Simulation summary

- intermediate species in Ti–O bond rupture via NH3 attack on Ti(OH)3-OTi(OH)3 (a molecular model of TiO2) in aqueous medium, 3 further explicit waters, etchant at 1 mol/L, a path on which the metal first binds the new group; at this point: with the bond whole and a new group other than water on the metal: ωB97M-V/SMD//B3LYP-D4 WBI of the Ti–O bond to the leaving group 0.62, IAO net charge q(Ti) of the central atom 1.36 e, leaving O atom charge (IAO) -0.76 e, Wiberg bond index of the newly formed Ti–N bond 0.34
- interstitial H in amorphous In-Si-Zn-O with an In:Si:Zn atomic ratio of 3:1:2, realization no. 3 of the 145-atom cell: HSE06 (relaxed in HSE06) (remark: a learned potential made the glass; not checked against measurements; the RPA puts such levels lower in energy) charge transition level ε(+1/-1) below the CBM using the lowest-energy site of each charge state (-1 state restricted to the hydride) -0.52 eV, (+1/-1) charge transition level below the conduction band minimum, between the most stable site of each charge state -0.26 eV